{"formula": "zinc oxysulfate (Zn3O(SO4)2)", "sg": "P2_1/m", "case": "self-localized electron", "xc": "r2SCAN meta-GGA", "remark": "no self-trapped carrier was found", "E_ST [eV]": 0.00}
{"formula": "In2Ti2O7 (indium titanium oxide)", "sg": "C2/m", "case": "hole trapped by its own lattice distortion", "xc": "r2SCAN meta-GGA", "E_ST [eV]": 0.47, "level position above the VBM [eV]": 1.70, "structural distortion energy ΔE_dist [eV]": 1.23, "hopping activation energy E_a [eV]": 0.32}
{"formula": "Sc3GaTe6", "sg": "Cmc21", "case": "self-trapped electron", "xc": "r²SCAN+rVV10", "remark": "no self-trapped carrier was found", "E_ST [eV]": 0.00}
{"formula": "lithium niobite (LiNbO2)", "sg": "R3m", "case": "self-localized electron", "xc": "r2SCAN meta-GGA", "remark": "no self-trapped carrier was found", "E_ST [eV]": 0.00}
{"formula": "YWN3 (yttrium tungsten nitride)", "sg": "C2/c", "case": "hole trapped by its own lattice distortion", "xc": "r2SCAN meta-GGA", "remark": "no self-trapped carrier was found", "E_ST [eV]": 0.00}
{"formula": "lutetium stannate (Lu2Sn2O7)", "sg": "Fd-3m", "case": "hole trapped by its own lattice distortion", "xc": "r2SCAN meta-GGA", "E_ST [eV]": 0.39}
{"formula": "3C-SiC", "sg": "F-43m", "case": "self-trapped hole", "xc": "r2SCAN meta-GGA", "remark": "no self-trapped carrier was found", "E_ST [eV]": 0.00}
{"formula": "ordered Mg0.5Cd0.5SnAs2", "sg": "I-4", "case": "self-localized electron", "xc": "r²SCAN+rVV10", "remark": "no self-trapped carrier was found", "E_ST [eV]": 0.00}